First-principles data

formula	symmetry	case	theory	remark	result
ordered In$_{0.5}$Ga$_{0.5}$Bi	R3m, #160	in the unit cell of InGaSb$_{2}$	LDA	-	DOS near E$_{F}$ (about ±0.2 eV) 0.083 states/eV per atom
PbSnCSe	R3m, #160	in the unit cell of PbSnCS	rev-vdW-DF2	doubtful	DOS near E$_{F}$ (about ±0.2 eV) 0.300 states/eV per atom
ordered ZrS$_{0.5}$Se$_{1.5}$	P3m1, #156	-	GFN1-xTB (tight binding)	doubtful: it relaxed to a cell whose proportions differ from the given one's by over 8%	DOS near E$_{F}$ (about ±0.2 eV) 0.304 states/eV per atom; Hill shear modulus 14.26 GPa; Young's modulus (Voigt–Reuss–Hill average) 38.95 GPa; elastic tensor component C$_{11}$ 104.4 GPa; elastic tensor component C$_{12}$ 46.42 GPa; elastic tensor component C$_{13}$ 20.66 GPa
CoZnOTe	R3m, #160	+0.5% (0001) biaxial strain	optB86b-vdW	-	DOS near E$_{F}$ (about ±0.2 eV) 0.512 states/eV per atom; average v$_{F}$ 2.337 10⁵ m/s
TiSSe	P-6m2	-	PBE	doubtful	DOS near E$_{F}$ (about ±0.2 eV) 0.358 states/eV per atom
RuSi$_{2}$	Fm$\bar{3}$m, #225	in the unit cell of NiSi$_{2}$	AM05	-	DOS near E$_{F}$ (about ±0.2 eV) 0.610 states/eV per atom; average v$_{F}$ 6.343 10⁵ m/s
PbNbO3	Pm-3m	-	AM05	-	DOS near E$_{F}$ (about ±0.2 eV) 0.391 states/eV per atom
In$_{2}$CO	R$\bar{3}$m, #166	uniaxial [0001] strain of -2.4%	PBE	-	DOS near E$_{F}$ (about ±0.2 eV) 0.186 states/eV per atom; average v$_{F}$ 4.732 10⁵ m/s; E$_{strain}$ 4.935 meV per atom; uniaxial stress σ (positive in tension) -4.623 GPa
SnC$_{7}$	Cm, #8	-	PBEsol	-	DOS near E$_{F}$ (about ±0.2 eV) 0.216 states/eV per atom
Li$_{2}$FeCoO$_{4}$	P2/m, #10	-	LDA	-	DOS near E$_{F}$ (about ±0.2 eV) 0.544 states/eV per atom; electron spin polarization in an energy window around E$_{F}$ -99.70 %; maximum atom-resolved spin moment 0.945 μB
Ag$_{2}$CuSn	Pm, #6	uniaxial [010] strain of +2.4%	LDA	-	DOS near E$_{F}$ (about ±0.2 eV) 0.288 states/eV per atom
TiZrS2Se2	P-3m1	-	optB88-vdW	doubtful	DOS near E$_{F}$ (about ±0.2 eV) 0.214 states/eV per atom
K3In3Bi2	P-6m2	on the lattice of K3Ag3Bi2	r2SCAN	-	DOS near E$_{F}$ (about ±0.2 eV) 0.465 states/eV per atom
ZrReSe$_{3}$Te	P3m1, #156	at 6 GPa	vdW-DF	-	DOS near E$_{F}$ (about ±0.2 eV) 0.688 states/eV per atom
barium titanium selenide	Pm, #6	in the unit cell of BaTiS$_{3}$	TPSS	doubtful	DOS near E$_{F}$ (about ±0.2 eV) 0.186 states/eV per atom
Cu$_{2}$MnGaSe$_{4}$	I$\bar{4}$, #82	-0.8% (001) biaxial strain	PBEsol	-	DOS near E$_{F}$ (about ±0.2 eV) 0.335 states/eV per atom; electron spin polarization in an energy window around E$_{F}$ 99.28 %; maximum atom-resolved spin moment 4.040 μB
HfZrCo$_{6}$B	P4mm, #99	-3.6% (100) biaxial strain	PBE	-	DOS near E$_{F}$ (about ±0.2 eV) 0.694 states/eV per atom; electron spin polarization in an energy window around E$_{F}$ -55.74 %; maximum atom-resolved spin moment 0.836 μB; E$_{strain}$ 38.50 meV per atom; half-trace of the in-plane stress tensor (compression negative) -15.21 GPa
NiAs-type MoN	P63/mmc	+3% uniaxial strain along [11-20]	WC	-	DOS near E$_{F}$ (about ±0.2 eV) 0.475 states/eV per atom; average v$_{F}$ 6.785 10⁵ m/s
V$_{8}$CN	P4/mmm, #123	-	LDA	-	DOS near E$_{F}$ (about ±0.2 eV) 1.297 states/eV per atom
CoPtCu$_{2}$	Pmmm, #47	-	PBEsol	-	DOS near E$_{F}$ (about ±0.2 eV) 1.130 states/eV per atom; average v$_{F}$ 2.550 10⁵ m/s; electron spin polarization in an energy window around E$_{F}$ -70.94 %; maximum atom-resolved spin moment 1.740 μB; orientationally averaged unscreened plasma frequency 5.635 eV; orientationally averaged ρλ figure of merit 7.601 10⁻¹⁶ Ω m²
AlCu	Pmmn, #59	-	PBE	-	DOS near E$_{F}$ (about ±0.2 eV) 0.255 states/eV per atom; average v$_{F}$ 8.457 10⁵ m/s
TaNb2CN2	Cm	-	PBE	-	DOS near E$_{F}$ (about ±0.2 eV) 0.455 states/eV per atom
Ni$_{2}$Ga	P6$_{3}$/mmc, #194	-	LDA	doubtful	DOS near E$_{F}$ (about ±0.2 eV) 0.471 states/eV per atom
NbMoSeTe3	P3m1	-	rev-vdW-DF2	-	DOS near E$_{F}$ (about ±0.2 eV) 0.670 states/eV per atom